Calculated properties

crystal	case	method	remark	binding energy (positive if bound) relative to 2 separate atoms of interstitial F 5.5 Å into the amorphous HfO2 (Fermi level at mid-gap of amorphous InGaZnO4) [eV]	binding energy (positive if bound) relative to 2 separate atoms of interstitial F 5.5 Å into the amorphous HfO2 (Fermi level at the CBM of amorphous InGaZnO4) [eV]
complex of one oxygen vacancy and 2 fluorine atoms near the a-HfO<sub>2</sub>/a-InGaZnO<sub>4</sub> interface	distance from interface 1 into the amorphous HfO<sub>2</sub>: 5.7 Å	r2SCAN	one site in one model; a lower structure may be missing; not checked against measurements	1.64	1.64